First-principles data

tetragonal ordered LaPd2Ga0.5Al1.5 (P-4m2, #115) by r2SCAN meta-GGA => lattice constant a 4.449 Å, lattice constant c 9.946 Å, density 7.203 g/cm³, mean distance to the nearest neighbour 2.682 Å, shortest distance from Pd to its first shell of neighbours 2.494 Å, longest distance from Pd to its first shell of neighbours 2.569 Å
orthorhombic Fe4Co3Pt2 (Imm2, #44) by EAM (force field) (remark: without LO-TO splitting) => highest zone-center phonon frequency 273 cm⁻¹
monoclinic CoNiAl2 (P2_1/m, #11) by DFT (PBEsol) => volume 12.0 Å³ per atom
trigonal TaSn3Te8 (P-3m1, #164) by OFR2 (remark: doubtful: it includes the strain energy of another functional's geometry) => formation energy -0.15 eV per atom